Simulation summary

Calculations on vanadium on B's site in free-standing monolayer h-BN with DFT-HSE06 (remark: such values missed their lab check) yield a transition level above valence band (+1/0) of 0.92 eV, a transition level relative to the vacuum level (+1/0) of -5.65 eV, a transition level above valence band (0/-1) of 4.22 eV and a transition level relative to the vacuum level (0/-1) of -2.35 eV.
Calculations on interstitial P in wurtzite GaN (P63mc) with G0W0 from r²SCAN + r²SCAN relaxation energies (remark: a lower state may be missing; an unsure finite-size correction; the host's gap may be too narrow; not converged with the cell's size; not checked against measurements) yield a transition level above valence band (+3/+1) of 1.61 eV.
With r²SCAN with HSE06 band edges, we obtain for the point defect S_Si in diamond cubic silicon (Fd-3m, #227) a transition level above valence band (+2/+1) of 0.41 eV, a transition level below conduction band (+2/+1) of 0.73 eV, a transition level above valence band (+1/0) of 0.83 eV and a transition level below conduction band (+1/0) of 0.31 eV. As measured, Si (Fd-3m) has a defect level below the conduction band of 0.32 eV (for S, double donor, D0 to D+, DLTS), a defect level below the conduction band of 0.61 eV (for S, substitutional double donor, second ionization (+/2+)), a defect level below the conduction band of 0.3 eV (for S, donor (+/0), substitutional) and a defect level below the conduction band of 0.37 eV (single crystal, for S, donor, singly ionized S center, infrared absorption).
With G0W0 from r²SCAN + r²SCAN relaxation energies, we obtain for the point defect Cu_i in alpha-aluminium fluoride (remark: a lower state may be missing; less sure for a partly filled d or f shell; an unsure finite-size correction; the host's gap may be too narrow; not converged with the cell's size; not checked against measurements) a transition level above valence band (+2/+1) of 5.40 eV.
Calculations on an extra Ge atom in hydrogenated amorphous silicon carbonitride (SiCN:H) with 39% H (mean over cells' lowest sites) with DD-PBE0 on r²SCAN geometries (remark: not checked against measurements; the glass is a bond-switching model) yield a transition level above valence band (+2/0) of 1.83 eV.
With r²SCAN with HSE06 band edges, we obtain for the point defect P_O in alpha-tellurium dioxide (remark: an unsure finite-size correction; the host's gap may be too narrow; the carriers probably lie mostly on the host's atoms; this method missed its lab check) a transition level above valence band (+5/+4) of 2.13 eV and a transition level below conduction band (+5/+4) of 2.04 eV.
With DFT-r2SCAN, we obtain for the Si_Hf–Va_O center in baddeleyite-type hafnia (energetically preferred configuration in each charge state) (remark: not checked against measurements) a transition level above valence band (0/-1) of 3.68 eV, a pressure coefficient of the transition level's height above the valence band (0/-1) of 11 meV/GPa and a pressure coefficient of the transition level's depth below the conduction band (0/-1) of -6 meV/GPa.
With G0W0 from r²SCAN + r²SCAN relaxation energies, we obtain for the point defect Nb_Si in quartz (silica) (P3221, #154) (remark: less sure for a partly filled d or f shell; the host's gap may be too narrow; not converged with the cell's size; not checked against measurements) a transition level above valence band (+1/0) of 5.69 eV.
Calculations on In on Si's site in HfSiO4 (I41/amd) with r²SCAN with HSE06 band edges (remark: the host's gap may be too narrow; the carriers probably lie mostly on the host's atoms; this method missed its lab check) yield a transition level above valence band (-1/-3) of 5.97 eV and a transition level below conduction band (-1/-3) of 1.28 eV.
With rev-vdW-DF2, we obtain for substitutional defect Zr_Se in an unsupported 1T-ZrSe2 sheet one monolayer thick (remark: a carrier spreads over the cell; the same atoms are lower as another defect; such values missed their lab check) a transition level above valence band (+2/+1) of 0.06 eV, a transition level below conduction band (+2/+1) of 0.40 eV and a transition level relative to the vacuum level (+2/+1) of -5.71 eV.
Calculations on the point defect Ga_P in cubic indium phosphide (F-43m, #216) (total magnetic moment 1 μB for q = -1 and 0 μB for q = -2) with DFT-HSE06 yield a transition level above valence band (-1/-2) of 1.09 eV and a transition level below conduction band (-1/-2) of 0.26 eV.
Calculations on the point defect B_Hf in HfZrO4 (HZO) (P21, #4) (alloy with an ordered atomic arrangement) with DD-RSH-CAM (remark: a charge may not be stable; this method missed its lab check) yield a transition level above valence band (+2/+1) of 1.62 eV and a transition level below conduction band (+2/+1) of 5.12 eV.
Calculations on an extra Sr atom in organosilicate glass (SiCOH) with one methyl group to each Si (mean over cells' lowest sites) with DFT-r2SCAN (remark: not checked against measurements; the glass is a bond-switching model) yield a transition level above valence band (+2/0) of 3.46 eV.
Calculations on Pd_S in free-standing monolayer 2H-MoS2 with r²SCAN+rVV10 (remark: such values missed their lab check) yield a transition level above valence band (0/-1) of 1.90 eV, a transition level below conduction band (0/-1) of -0.13 eV and a transition level relative to the vacuum level (0/-1) of -4.26 eV.
Calculations on an adatom of Sb on free-standing monolayer 1T-PtSe2 with r²SCAN+rVV10 (remark: such values missed their lab check) yield a transition level above valence band (+1/0) of 0.26 eV, a transition level below conduction band (+1/0) of 1.31 eV, a transition level relative to the vacuum level (+1/0) of -5.69 eV, a transition level above valence band (0/-1) of 0.82 eV, a transition level below conduction band (0/-1) of 0.75 eV and a transition level relative to the vacuum level (0/-1) of -5.13 eV.
Calculations on Se on S's site in free-standing monolayer 1T-ZrS2 with rev-vdW-DF2 (remark: such values missed their lab check) yield a transition level above valence band (+2/0) of -0.42 eV, a transition level below conduction band (+2/0) of 1.56 eV and a transition level relative to the vacuum level (+2/0) of -7.01 eV.